## YSiTe3 (No. 162), 2D sheet, 2-layer slab
HSE06+D3 results
avg. NN distance r_NN: 2.588 Å
thickness between the outermost atoms: 11.34 Å
mean interlayer distance: 7.471 Å

## In5Al2As4Sb3 (No. 8), neutral Sb vacancy (next to 1 Al and 3 In), 28-atom host supercell, chemical potentials taken from the elemental phases
r2SCAN+SOC results
defect formation energy: 2.69 eV

## W3PN2 (No. 190)
SevenNet-l3i5 (machine-learned potential) results
cell volume per atom: 11.7 A^3/atom

## Ru2PtNiAl4 (No. 99), In incorporated on the Ru sublattice (14-fold site), 1-in-8 replacement
r²SCAN results
cell parameter a: 3.042 Å
lattice parameter c: 11.61 Å
mean distance between the dopant and its 14 nearest neighbours: 2.853 Å
relative variation of the volume per atom: 2.011 %

## SrPt4Ga2 (No. 136), neutral Sr vacancy, 28-atom host supercell, chemical potentials taken from the elemental phases
PET-OMAD-S (machine-learned potential) results
defect formation energy: 2.90 eV

## LaPtAuGa2 (No. 129), (110) facet, thickness t = 6.6 Å
PBEsol results
work function φ: 3.87 eV

## MnFe2Ga (Immm), (010) surface, 4.0 Å film
LDA results
magnetic moment: 1.82 Bohr magnetons per atom

## Cu8Ni4InSn3 (No. 107)
SOGGA11 results
remark: doubtful: it includes the strain energy of another functional's geometry
energy relative to the composition-weighted average of Cu2NiSn and Cu2NiIn in their P4/nmm forms: -0.440 meV per atom

## Ba2P (No. 227)
PET-OMAD-S (machine-learned potential) results
G_H: 24.63 GPa
E_VRH: 57.58 GPa
elastic stiffness coefficient c11: 73.22 GPa
elastic stiffness coefficient c12: 6.90 GPa
elastic stiffness coefficient c44: 20.15 GPa
Poisson's ratio (Voigt–Reuss–Hill average): 0.169

## TiNi2ZnAl4 (No. 12), Hf incorporated on the Ti sublattice, 1-in-4 replacement
r²SCAN results
mean density of states in a window of roughly ±0.4 eV centred on E_F: 0.396 states/eV per atom

## TaCoSi (No. 62), Hf incorporated on the Ta sublattice, 1-in-8 replacement
v2-sregTM results
mean density of states in a window of roughly ±0.4 eV centred on E_F: 0.470 states/eV per atom

## SrCaAuAsO6 (No. 8)
HSE06 results
cell volume per atom: 12.7 A^3/atom